According to LDA, Ta2Co3NiSi4 (P-4m2) (remark: doubtful) has an elastic modulus C33 of 391.1 GPa, an elastic modulus C44 of 103.7 GPa, a Poisson's ratio (Voigt–Reuss–Hill average) of 0.304, a polycrystalline longitudinal sound velocity of 6.299 km s⁻¹, a transverse elastic wave velocity in the polycrystal of 3.344 km s⁻¹ and a Debye temperature (elastic) of 483.9 K. According to r²SCAN, In2MoO6 (I-42m) has an elastic modulus C33 of 246.5 GPa, an elastic modulus C44 of 44.55 GPa, a Poisson's ratio (Voigt–Reuss–Hill average) of 0.353, a polycrystalline longitudinal sound velocity of 6.024 km s⁻¹, a transverse elastic wave velocity in the polycrystal of 2.870 km s⁻¹ and a Debye temperature (elastic) of 409.4 K. At the GGA-PBEsol level, MgPd5Sn (P4/mmm) shows an elastic modulus C33 of 179.4 GPa, an elastic modulus C44 of 71.25 GPa, a Poisson's ratio (Voigt–Reuss–Hill average) of 0.354, a polycrystalline longitudinal sound velocity of 4.605 km s⁻¹, a transverse elastic wave velocity in the polycrystal of 2.191 km s⁻¹ and a Debye temperature (elastic) of 287.9 K. According to GGA-PBEsol, Y3As2 (R-3m) has an elastic modulus C33 of 105.9 GPa, an elastic modulus C44 of 17.01 GPa, a Poisson's ratio (Voigt–Reuss–Hill average) of 0.318, a polycrystalline longitudinal sound velocity of 4.204 km s⁻¹, a transverse elastic wave velocity in the polycrystal of 2.174 km s⁻¹ and a Debye temperature (elastic) of 241.8 K. At the GGA-PBEsol level, Hf2Ti2IrCu (P4/mmm) shows an elastic modulus C33 of 209.9 GPa, an elastic modulus C44 of 90.55 GPa, a Poisson's ratio (Voigt–Reuss–Hill average) of 0.300, a polycrystalline longitudinal sound velocity of 4.630 km s⁻¹, a transverse elastic wave velocity in the polycrystal of 2.473 km s⁻¹ and a Debye temperature (elastic) of 322.9 K. According to GGA-PBEsol, Mn2C (P63/mmc) (on the lattice of Mn2N) has an elastic modulus C33 of 866.9 GPa, an elastic modulus C44 of 245.7 GPa, a Poisson's ratio (Voigt–Reuss–Hill average) of 0.227, a polycrystalline longitudinal sound velocity of 9.329 km s⁻¹, a transverse elastic wave velocity in the polycrystal of 5.543 km s⁻¹ and a Debye temperature (elastic) of 896.3 K. At the r²SCAN level, Pt5AuP (P4/mmm) shows an elastic modulus C33 of 314.9 GPa, an elastic modulus C44 of 40.38 GPa, a Poisson's ratio (Voigt–Reuss–Hill average) of 0.392, a polycrystalline longitudinal sound velocity of 4.081 km s⁻¹, a transverse elastic wave velocity in the polycrystal of 1.723 km s⁻¹ and a Debye temperature (elastic) of 231.9 K. According to GGA-PBEsol, LiAlSe2 (I-42d) has an elastic modulus C33 of 51.84 GPa, an elastic modulus C44 of 26.57 GPa, a Poisson's ratio (Voigt–Reuss–Hill average) of 0.312, a polycrystalline longitudinal sound velocity of 4.224 km s⁻¹, a transverse elastic wave velocity in the polycrystal of 2.210 km s⁻¹ and a Debye temperature (elastic) of 259.2 K. According to GGA-PBEsol, Mg4Bi2N (I4/mmm) has an elastic modulus C33 of 101.1 GPa, an elastic modulus C44 of 7.09 GPa, a Poisson's ratio (Voigt–Reuss–Hill average) of 0.368, a polycrystalline longitudinal sound velocity of 3.650 km s⁻¹, a transverse elastic wave velocity in the polycrystal of 1.667 km s⁻¹ and a Debye temperature (elastic) of 205.5 K. According to HISS, Ca2YS3 (P-3m1) has an elastic modulus C33 of 129.2 GPa, an elastic modulus C44 of 61.62 GPa, a Poisson's ratio (Voigt–Reuss–Hill average) of 0.220, a polycrystalline longitudinal sound velocity of 6.549 km s⁻¹, a transverse elastic wave velocity in the polycrystal of 3.926 km s⁻¹ and a Debye temperature (elastic) of 460.9 K. According to GGA-PBEsol, FeRh2Al3 (P4/mmm) has an elastic modulus C33 of 358.7 GPa, an elastic modulus C44 of 128.9 GPa, a Poisson's ratio (Voigt–Reuss–Hill average) of 0.253, a polycrystalline longitudinal sound velocity of 7.003 km s⁻¹, a transverse elastic wave velocity in the polycrystal of 4.029 km s⁻¹ and a Debye temperature (elastic) of 573.4 K. According to GGA-PBEsol, ordered Hf0.5Ti1.5BiP (P3m1) has an elastic modulus C33 of 182.1 GPa, an elastic modulus C44 of 106.1 GPa, a Poisson's ratio (Voigt–Reuss–Hill average) of 0.258, a polycrystalline longitudinal sound velocity of 4.822 km s⁻¹, a transverse elastic wave velocity in the polycrystal of 2.756 km s⁻¹ and a Debye temperature (elastic) of 342.3 K. According to r²SCAN, ordered Nb0.75Ta0.25Mo (P4/mmm) has an elastic modulus C33 of 393.1 GPa, an elastic modulus C44 of 52.98 GPa, a Poisson's ratio (Voigt–Reuss–Hill average) of 0.348, a polycrystalline longitudinal sound velocity of 5.619 km s⁻¹, a transverse elastic wave velocity in the polycrystal of 2.715 km s⁻¹ and a Debye temperature (elastic) of 355.6 K. At the GGA-PBEsol level, Ti6Ga2C (P4/mmm) shows an elastic modulus C33 of 200.4 GPa, an elastic modulus C44 of 86.50 GPa, a Poisson's ratio (Voigt–Reuss–Hill average) of 0.258, a polycrystalline longitudinal sound velocity of 6.753 km s⁻¹, a transverse elastic wave velocity in the polycrystal of 3.855 km s⁻¹ and a Debye temperature (elastic) of 520.2 K. According to r²SCAN, Pd4NiAgIn6 (I4/mmm) has an elastic modulus C33 of 143.2 GPa, an elastic modulus C44 of 47.84 GPa, a Poisson's ratio (Voigt–Reuss–Hill average) of 0.388, a polycrystalline longitudinal sound velocity of 3.982 km s⁻¹, a transverse elastic wave velocity in the polycrystal of 1.707 km s⁻¹ and a Debye temperature (elastic) of 221.4 K. At the HSE level, Pd5Ag2Se (I4mm) shows an elastic modulus C33 of 203.0 GPa, an elastic modulus C44 of 27.87 GPa and a Poisson's ratio (Voigt–Reuss–Hill average) of 0.395. At the GGA-PBEsol level, Sc3Zn4Si2 (P-62m) shows an elastic modulus C33 of 186.1 GPa, an elastic modulus C44 of 97.94 GPa, a Poisson's ratio (Voigt–Reuss–Hill average) of 0.202, a polycrystalline longitudinal sound velocity of 6.330 km s⁻¹, a transverse elastic wave velocity in the polycrystal of 3.870 km s⁻¹ and a Debye temperature (elastic) of 504.4 K. According to GGA-PBEsol, InGa2Al3As6 (R3) has an elastic modulus C33 of 141.1 GPa, an elastic modulus C44 of 29.82 GPa, a Poisson's ratio (Voigt–Reuss–Hill average) of 0.271, a H_V (empirical estimate) of 5.559 GPa, a polycrystalline longitudinal sound velocity of 5.050 km s⁻¹ and a transverse elastic wave velocity in the polycrystal of 2.830 km s⁻¹. According to HSE, Ti5Zn2Al (I4/mmm) has an elastic modulus C33 of 168.9 GPa, an elastic modulus C44 of 103.4 GPa, a Poisson's ratio (Voigt–Reuss–Hill average) of 0.273, a polycrystalline longitudinal sound velocity of 6.246 km s⁻¹, a transverse elastic wave velocity in the polycrystal of 3.491 km s⁻¹ and a Debye temperature (elastic) of 459.1 K. According to r²SCAN, CaTiSeO6 (P312) has an elastic modulus C33 of 133.6 GPa, an elastic modulus C44 of 48.73 GPa, a Poisson's ratio (Voigt–Reuss–Hill average) of 0.293, a polycrystalline longitudinal sound velocity of 6.983 km s⁻¹, a transverse elastic wave velocity in the polycrystal of 3.781 km s⁻¹ and a Debye temperature (elastic) of 547.8 K. According to GGA-PBEsol, Mg5RhZn (P4/mmm) has an elastic modulus C33 of 67.20 GPa, an elastic modulus C44 of 35.37 GPa, a Poisson's ratio (Voigt–Reuss–Hill average) of 0.291, a polycrystalline longitudinal sound velocity of 5.055 km s⁻¹, a transverse elastic wave velocity in the polycrystal of 2.744 km s⁻¹ and a Debye temperature (elastic) of 339.2 K. According to GGA-PBEsol, Ta3W2CN4 (P3m1) (using the Ta3Zr2CN4 cell parameters) has an elastic modulus C33 of 683.5 GPa, an elastic modulus C44 of 161.6 GPa, a Poisson's ratio (Voigt–Reuss–Hill average) of 0.210, a polycrystalline longitudinal sound velocity of 6.019 km s⁻¹, a transverse elastic wave velocity in the polycrystal of 3.647 km s⁻¹ and a Debye temperature (elastic) of 534.9 K. At the r²SCAN level, MnCo2Ni (P4/mmm) (remark: doubtful: it relaxed to a cell whose proportions differ from the given one's by over 8%) shows an elastic modulus C33 of 218.8 GPa, an elastic modulus C44 of 97.15 GPa and a largest local magnetic moment (spin contribution) of 3.556 μ_B. At the r²SCAN level, Nb2Ti3Cu4 (P-3m1) (using the Nb2Ti3Mo4 cell parameters) shows an elastic modulus C33 of 154.9 GPa, an elastic modulus C44 of 16.25 GPa, a Poisson's ratio (Voigt–Reuss–Hill average) of 0.442, a polycrystalline longitudinal sound velocity of 4.220 km s⁻¹, a transverse elastic wave velocity in the polycrystal of 1.357 km s⁻¹ and a Debye temperature (elastic) of 181.2 K.